r²SCAN gives ZrO$_{2}$ in the tetragonal P42/nmc structure with 1.56% N and 1.56% H on the anion sublattice (Zr$_{32}$O$_{62}$NH cell at its equilibrium lattice parameters) (remark: not checked against measurements) a mean electronic dielectric constant of 5.15. HSE gives polar orthorhombic ZrO$_{2}$ (space group Pca2_1) with 6.25% of the cations replaced by V and 3.12% of the anions replaced by N (cell and ions relaxed to zero stress, single Zr$_{30}$V$_{2}$O$_{62}$N$_{2}$ SQS cell) (remark: not checked against measurements) a mean electronic dielectric constant of 4.80.